Calculated properties

IrCuAl2 [Cmme] was studied in DFT-LDA, where its volume equals 12.9 Å³ per atom. Within optB88-vdW, CaLa2Ru [P4/mmm] is found to have a volume of 31.7 Å³ per atom. Ta5W [C2/m] was studied in HSE06 hybrid DFT, where its volume equals 17.7 Å³ per atom. CuHg2GaSe4 [I-4] was studied in PET-OMAD-S (machine-learned potential), where its volume equals 24.8 Å³ per atom.